Simulation summary

At the SevenNet-0 (machine-learned potential) level, CoCuSi2 (Pmn21) (remark: doubtful: it relaxed to a cell whose proportions differ from the given one's by over 8%) shows a softest optical mode frequency at q = 0 (negative if unstable) of 101.3 1/cm.

At the DFT-PBE level, Ga5As4Sb (Cm) shows a softest optical mode frequency at q = 0 (negative if unstable) of 54.09 1/cm.